First-principles data

Calculations on RuGe$_{2}$ [P4/mmm] (using the RuSi$_{2}$ cell parameters) with HSE06 hybrid DFT yield a theoretical bandgap energy of 0.00 eV.
With r2SCAN meta-GGA, we obtain for Ge2SSe [P4/mmm] a V/N of 20.9 A^3/atom.
Calculations on TiBaAs$_{2}$O$_{8}$ [P-3] (+4.5% (0001) biaxial strain, out-of-plane dimension fixed) with DFT (PBEsol) yield a total energy per atom referenced to zero strain of 13.73 meV per atom and a direction-averaged in-plane stress σ$_{ip}$ (positive for tension) of 3.312 GPa.
With HSE06 hybrid DFT, we obtain for Ag$_{5}$Co [Cmmm] (remark: not the ground state; doubtful: it includes the strain energy of another functional's geometry) a formation energy per atom of 0.06 eV atom⁻¹.